Computed values

## third transition state in the aqueous cleavage of the Ge-O bond of Ge(GeH3)2(OH)-OGeH3 (a cluster model of germanium's native oxide) by H3PO4, 3 further explicit waters, etchant at 1 mol/L, associative path; at this point: Ge-O breaks and 2 H transfers
ωB97M-V/SMD//B3LYP-D4 results
Ge-O Wiberg bond order (bond to the leaving group): 0.11
intrinsic atomic orbital charge on the central Ge: 0.87 e
intrinsic atomic orbital charge on the leaving O: -0.81 e

## third transition state in the aqueous cleavage of the Ge-O bond of GeF3-OSi(OH)3 (a cluster model of a silicate of Ge) by HCl, 3 further explicit waters, etchant at 1 mol/L, its parts already together, associative path; at this point: H transfer
ωB97M-V/SMD//B3LYP-D4 results
Ge-O Wiberg bond order (bond to the leaving group): 0.44
intrinsic atomic orbital charge on the central Ge: 1.69 e
intrinsic atomic orbital charge on the leaving O: -0.88 e

## first transition state in the aqueous cleavage of the Ge-O bond of Ge(OH)3-OH by OH⁻, 3 further explicit waters, etchant at 1 mol/L, associative path; at this point: Ge-O forms and H transfer
ωB97M-V/SMD//B3LYP-D4 results
Ge-O Wiberg bond order (bond to the leaving group): 0.72
intrinsic atomic orbital charge on the central Ge: 1.71 e
intrinsic atomic orbital charge on the leaving O: -0.89 e
Ge-O Wiberg bond order (forming bond): 0.29

## intermediate in the aqueous cleavage of the Ge-O bond of Ge(OH)3-OSiH3 (a cluster model of SiGe's oxide) by F⁻, no further explicit waters, etchant at 1 mol/L, associative path; at this point: adduct
ωB97M-V/SMD//B3LYP-D4 results
Ge-O Wiberg bond order (bond to the leaving group): 0.58
intrinsic atomic orbital charge on the central Ge: 1.75 e
intrinsic atomic orbital charge on the leaving O: -1.02 e
Ge-F Wiberg bond order (new bond): 0.44

## fourth transition state in the aqueous cleavage of the Ge-O bond of GeF3-OSi(OH)3 (a cluster model of a silicate of Ge) by water, 3 further explicit waters, in pure water, associative path; at this point: H transfer
ωB97M-V/SMD//B3LYP-D4 results
Ge-O Wiberg bond order (bond to the leaving group): 0.26
intrinsic atomic orbital charge on the central Ge: 1.83 e
intrinsic atomic orbital charge on the leaving O: -0.83 e

## initial intermediate of water attack on the Ge-O bond in Ge(OH)-OGeOH, a cluster model for GeO, in aqueous solution, 3 further explicit waters, in pure water, associative path; at this point: adduct
ωB97M-V/SMD//B3LYP-D4 results
Ge-O Wiberg bond order (bond to the leaving group): 0.72
intrinsic atomic orbital charge on the central Ge: 0.84 e
intrinsic atomic orbital charge on the leaving O: -0.90 e

## the fourth transition state in the aqueous cleavage of the Ge-O bond of Ge(OH)F2-OSiH3 (a cluster model of SiGe's oxide) by HF2⁻, 3 further explicit waters, etchant at 1 mol/L, associative path; at this point: Ge-O breaks
ωB97M-V/SMD//B3LYP-D4 results
Ge-O Wiberg bond order (bond to the leaving group): 0.05
intrinsic atomic orbital charge on the central Ge: 1.88 e
intrinsic atomic orbital charge on the leaving O: -0.88 e

## the second transition state in the aqueous cleavage of the Ge-O bond of Ge(GeH3)(OH)2-OGeH3 (a cluster model of germanium's native oxide) by water, 3 further explicit waters, in pure water, associative path; at this point: Ge-O breaks
ωB97M-V/SMD//B3LYP-D4 results
Ge-O Wiberg bond order (bond to the leaving group): 0.10
intrinsic atomic orbital charge on the central Ge: 1.33 e
intrinsic atomic orbital charge on the leaving O: -0.85 e